First-principles data

r2SCAN+rVV10 run on Al2GeTe4 (space group I-4) finished: ΔE_f = -0.30 eV atom⁻¹
r2SCAN+U run on Mg3Cr2O8 (space group C2221) finished: ΔE_f = -2.37 eV atom⁻¹
r2SCAN run on ZrPuSr2N4 (space group P2/m) finished: ΔE_f = -1.43 eV atom⁻¹
r2SCAN run on TiYKO4 (space group Pbcm) finished: ΔE_f = -3.28 eV atom⁻¹